NiAs-type lanthanum monoiodide, r²SCAN geometry
functional: r²SCAN + Boltzmann transport with a constant relaxation time
remark: this method missed its lab check on Hall coefficients for a constant mean free path; the structure isn't fully relaxed; without dispersion, so weakly bound layers or chains may lie too far apart; so anisotropic that a polycrystal's value can lie far from the mean
ordinary RH at 295 K (H ∥ a, low-field limit, negative if electron-like): -17.5 ×10⁻¹⁰ m³/C
low-field ordinary Hall coefficient RH at 295 K for B ∥ c: -16.5 ×10⁻¹⁰ m³/C
direction-averaged ordinary low-field Hall coefficient RH at 295 K (negative for electrons): -17.1 ×10⁻¹⁰ m³/C

Nb₂Se in C2/m, r2SCAN-relaxed structure, b < c < a
functional: HSE06 + Boltzmann transport with a constant relaxation time
remark: the same calculation in r2SCAN missed its lab check on Hall coefficients for a constant mean free path
direction-averaged ordinary low-field Hall coefficient RH at 295 K (negative for electrons): -7.79 ×10⁻¹⁰ m³/C

Hf₅CuPb₃ in P6₃/mcm, r²SCAN geometry
functional: LAK + Boltzmann transport with a constant relaxation time
remark: the same calculation in r2SCAN missed its lab check on Hall coefficients for a constant mean free path; a component's sign depends on the scattering that is assumed; may not be converged; so anisotropic that a polycrystal's value can lie far from the mean
ordinary RH at 295 K (H ∥ a, low-field limit, negative if electron-like): -1.71 ×10⁻¹⁰ m³/C
low-field ordinary Hall coefficient RH at 295 K for B ∥ c: -6.17 ×10⁻¹⁰ m³/C
direction-averaged ordinary low-field Hall coefficient RH at 295 K (negative for electrons): -3.20 ×10⁻¹⁰ m³/C

MoBe₁₂ in I4/mmm, r²SCAN geometry
functional: PBEsol + Boltzmann transport with a constant mean free path
remark: the same calculation in r2SCAN missed its lab check; the mean Hall coefficient's sign depends on the scattering that is assumed
ordinary RH at 295 K (H ∥ a, low-field limit, negative if electron-like): -1.02 ×10⁻¹⁰ m³/C
low-field ordinary Hall coefficient RH at 295 K for B ∥ c: 2.22 ×10⁻¹⁰ m³/C
direction-averaged ordinary low-field Hall coefficient RH at 295 K (negative for electrons): 0.063 ×10⁻¹⁰ m³/C